First-principles data

## SiFI3 adsorbed on Si-terminated NbSi2(10-12)
rev-vdW-DF2 results
zero-point energy change on adsorption: 0.01 eV
net Bader charge on the adsorbate: -0.02 e
work function change on adsorption (one adsorbate per 1.53 nm²): -0.27 eV
highest harmonic wavenumber of the adsorbate: 849 cm-1

## reaction in water in which the HO2⁻ anion oxidizes the Si–H bond of Si(OH)F2-H, 3 further explicit waters, etchant at 1 mol/L, multistep oxidation
ωB97M-V/SMD//B3LYP-D4 results
remark: this method missed its lab check; the vibrations don't confirm a saddle
electronic energy of the first transition state relative to the separated reactants (Si-O forms): -30.9 kJ/mol

## Cl substituting for Si at the Σ5 (210)[001] symmetric tilt grain boundary in fluorite NiSi2, substituting for Si 0.9 Å from the boundary plane, one solute atom per 1.30 nm²
r2SCAN meta-GGA results
remark: not checked against measurements
segregation energy from a substitutional site in bulk NiSi2 (negative if bound): -2.02 eV

## Si, C–Co complex (C_{Si}–Co_{i}), charge 0, spin 1/2, about C2v symmetry, nucleus: Co with 9 Si at 2.34 to 2.66 Å, part of the defect and with the most spin
r²SCAN on HSE06 geometries results
net spin on the atom (in its Voronoi cell): 0.996 electrons

## bare NiO(100), reaction Ni(acnac)2* + 2 H* (on O) → Ni vacancy holding 2 H + Ni(acnac)2(g) (acnac = 4-iminopent-2-en-2-olate) at a top Ni atom (originally bonded to 5 O), 1.38 nm² cell
r²SCAN+rVV10 results
remark: not checked against measurements
desorption energy of the etch product: 2.73 eV

## the gas-phase dissociative ionization e⁻ + SnH2I → SnHI⁺ + H + 2 e⁻
ωB97M-V//ωB97X-D3(BJ) results
remark: not checked against measurements
thermochemical threshold energy at 0 K: 10.33 eV

## α-quartz SiO2 (space group P3_221), As–F complex (As_{Si}–F_{i}), charge -1, spin 1/2, about C1 symmetry
DD-PBE0 on HSE06 geometries results
remark: this charge is never the stable one
net spin on all the As atoms: 0.44 electrons
net spin on all the F atoms: 0.08 electrons
net spin on all the O atoms: 0.46 electrons
net spin on all the Si atoms: 0.01 electrons

## gaseous SiH3Br⁺, doublet, cation of: bromosilane
ωB97X-D3(BJ) results
shortest Si-H distance (center to ligand): 1.467 Å
longest Si-H distance (center to ligand): 1.480 Å
Si-Br distance: 2.361 Å
smallest Br-Si-H angle: 92 degrees
largest Br-Si-H angle: 103 degrees
smallest H-Si-H angle: 117 degrees

## Co (space group Fm-3m), B_{i} diffusion, ferromagnetic
r²SCAN + harmonic transition-state theory on rescaled RPBE geometries and vibrations results
remark: the same calculation in RPBE missed its lab check on diffusivities; this functional tends to overestimate metals' moments
log10 of the diffusivity in m²/s (100 °C): -23.1
log10 of the diffusivity in m²/s (400 °C): -15.3
log10 of the diffusivity in m²/s (800 °C): -11.7
activation energy of diffusion (Arrhenius slope at 400 °C): 1.29 eV
log10 of the diffusion prefactor D0 in m²/s (400 °C): -5.7

## zinc-blende InAs (space group F-43m), Zn on In's site, charge -1, no free-carrier scattering, 1e20 defects/cm³
r²SCAN + T-matrix and Boltzmann transport results
remark: this method missed its lab check on dopants that give free carriers; the change in the bonds probably reaches beyond the atoms calculated; the host's gap nearly or wholly closes in this functional
mean phonon-defect scattering rate from the mass change alone (0.5 THz): 0.012 ns⁻¹
mean phonon-defect scattering rate from the mass change alone (1 THz): 0.28 ns⁻¹
mean phonon-defect scattering rate from the mass change alone (1.5 THz): 4.2 ns⁻¹
mean phonon-defect scattering rate from the mass change alone (2 THz): 14 ns⁻¹

## a-InGaZnO4 (low density, 5.24 g/cc), Zn atom (bonded to 4 O at 1.89 to 2.27 Å), defect-free, quenched sample 7
r2SCAN meta-GGA results
remark: such values missed their lab check; a learned potential made the glass
quadrupole coupling C_Q of ⁶⁷Zn: 36.3 MHz
field-gradient asymmetry η: 0.70

## parallel bilayer of GaSe-type AlTe on InSe midway between AbbA BccB and AbbA CaaC stacking, sites lettered from the bottom, anions in capitals, strained to a common lattice
rev-vdW-DF2 results
remark: not checked against measurements; sensitive to the choice of valence shells
energy relative to AbbA BccB stacking: 19.65 meV per unit cell
interlayer spacing between the facing atomic planes: 3.362 Å

## isolated system of one neutral sodium atom and one neutral iodine atom, lowest electronic state found, relative to the separate atoms
scalar-relativistic ωB97M-V results
remark: not checked against measurements
interaction energy (0.2 Å apart): 10335.3 eV
interaction energy (0.25 Å apart): 6373.3 eV
interaction energy (0.3 Å apart): 4236.7 eV
interaction energy (0.35 Å apart): 2958.2 eV
interaction energy (0.4 Å apart): 2104.1 eV
interaction energy (0.45 Å apart): 1520.5 eV

## Ir (space group Fm-3m), unsupported 3.11-nm-thick nanosheet with (111) faces, made, 14 atomic layers, with 7.8 O atoms/nm² adsorbed in an ordered layer on the top face
r2SCAN meta-GGA results
height of O above the film's highest atom: 1.23 Å
shortest distance from adsorbed O to Ir: 2.02 Å

## gaseous SiMe2(SMe), name: (methanethiolato)dimethylsilicon
ωB97M-V//ωB97X-D3(BJ) results
Si 3p share of the extra electron's orbital in the relaxed anion: 60 %
Si 3s share of the extra electron's orbital in the relaxed anion: 20 %
C 2p share of the extra electron's orbital in the relaxed anion: 7 %
H 1s share of the extra electron's orbital in the relaxed anion: 6 %
root-mean-square radius of the extra electron's orbital in the relaxed anion: 1.9 Å

## amorphous In-Ga-Zn oxide (In:Ga:Zn = 1:1:2), O atom (neighbours Ga at 1.84 Å (which has 3 O), Ga at 1.92 Å (5 O), In at 2.21 Å (6 O); 2.84 Å from the defect) at an O vacancy (charge +1; the missing O was bonded to 1 Ga and 2 Zn; nearest metals Ga at 1.8 Å, Zn at 2.0 Å, Zn at 2.4 Å, Zn at 3.5 Å and Zn at 3.7 Å)
LAK on r²SCAN geometries results
remark: not checked against measurements; a learned potential made the glass; this form is never the stable one in HSE06
isotropic ¹⁷O hyperfine coupling: -68.2 MHz
principal ¹⁷O hyperfine value (smallest in size): -55.5 MHz
principal ¹⁷O hyperfine value (middle in size): -56.2 MHz
principal ¹⁷O hyperfine value (largest in size): -92.9 MHz